Calculated properties

Formula, Symmetry, Theory, Remark, CBM effective mass [m_0]
Cs2Pb2I3Cl2Br, "Amm2, #38", r2SCAN+SOC, -, 0.17
MgTiRhAl, "F-43m, #216", GLLB-SC, -, 1.12
K2Li2HfSe4, "C2/m, #12", r²SCAN, doubtful, 0.48
Rb2TlAsO4, "Imm2, #44", mBEEF, -, 0.77
Ra3Sr3S2O4, "P-1, #2", SCAN+rVV10, -, 0.53
KPbIrH6, P3m1, r²SCAN, -, 0.72
Ga8P3As4Sb, Pm, GGA-PBEsol, doubtful: the gap is so narrow that the bands may be inverted, 0.05
Ge2AsPSe2, "P-1, #2", r2SCAN+D3(BJ), doubtful, 0.58
Li2TiF6, "Fm-3m, #225", GGA-PBEsol, doubtful, 6.03
CsGeSbI6, "P312, #149", GGA-PBEsol, -, 0.52
Ge2As2S5, "P-3m1, #164", DFT-LDA, -, 0.25
Sr2CaBN3, "P4/mmm, #123", r²SCAN, -, 0.33